| formula | symmetry | case | theory | remark | result |
|---|---|---|---|---|---|
| SrMg3TiN4 | I41/a | V_Ti center, at the allowed chemical potentials that minimize its formation energy | r2SCAN with HSE06 band edges | - | ΔEf(q = +4) with the Fermi energy at the VBM 1.40 eV; ΔEf(q = +3) with the Fermi energy at the VBM 1.61 eV; ΔEf(q = +2) with the Fermi energy at the VBM 2.74 eV; ΔEf(q = +1) with the Fermi energy at the VBM 4.41 eV; ΔEf(q = -1) with the Fermi energy at the VBM 7.93 eV; ΔEf(q = -2) with the Fermi energy at the VBM 9.75 eV |
| YAgTe2 | P-421m | Ag_Y center, at the allowed chemical potentials that minimize its formation energy | r2SCAN+rVV10 with HSE06 band edges | further charges may be stable | ΔEf(q = 0) with the Fermi energy at the VBM 1.58 eV; ΔEf(q = -1) with the Fermi energy at the VBM 1.60 eV; ΔEf(q = -2) with the Fermi energy at the VBM 1.68 eV |